GaAs (F-43m) with 6.25% of the Ga atoms replaced by Hf (1.4×10²¹ cm⁻³) (neutral dopants in a periodic supercell, undoped r2SCAN lattice parameters, without SOC) was studied in r²SCAN (remark: not checked against measurements), where its average energy of the next-to-lowest majority-spin Hf d band within the conduction band, from the valence band edge equals 2.25 eV, its bottom of the second-lowest majority-spin Hf d level in the conduction band above the valence band edge equals 1.92 eV, its upper edge of the second-lowest majority-spin hafnium d level in the conduction band above the valence-band maximum equals 2.53 eV, its occupancy of the second-lowest spin-majority Hf d band inside the conduction band equals 0.0 % and its localisation on Hf of the next-to-lowest majority-spin Hf d level in the conduction band equals 33 %.